| Compound | Symmetry | System | Theory | Remark | Result |
|---|---|---|---|---|---|
| As3 Mo2 | P-6m2, hexagonal | - | HSE | - | calculated band gap 0.00 eV |
| Th2S3-type dititanium trioxide | Pnma, orthorhombic | Hf(Ti) center (site 2 of 2), x_Hf = 12.5% | r²SCAN | doubtful | calculated gap between filled and empty levels 0.252 eV |
| beta-tantalum heminitride (11-20) | - | 10.5 Å slab | GGA-PBEsol | - | work function 3.87 eV |
| Co2 Pd1 Pt1 | P4/mmm, tetragonal | - | GGA-PBEsol | - | lattice constant a 2.646 Å; lattice constant c 14.66 Å |
| ordered In0.5Al0.5As0.125P0.625Sb0.25 | P1, triclinic | - | mTASK | doubtful | mean electron mass 0.32 electron masses |
| manganese aluminum (MnAl) | Pm-3m, cubic | Re(Mn) center, 1-in-16 replacement | mBEEF | - | density of states within about 0.4 eV of the Fermi level 0.508 states/eV per atom; spin polarisation near the Fermi level -43.60 %; net spin moment of the cell 49.72 μB; largest spin moment on one atom 3.478 μB |
| Mg6 S5 Se1 (010) | C2/m, monoclinic | 11.1 Å slab | r²SCAN+D3(BJ) | doubtful: it includes the strain energy of another functional's geometry | surface energy 1.26 J/m² |
| C2 N4 Si1 | Pn-3m, cubic | Ir(Si) center, 1-in-8 replacement | r²SCAN+D3(BJ)-ATM | - | net spin moment of the cell 1 μB; largest spin moment on one atom 0.487 μB |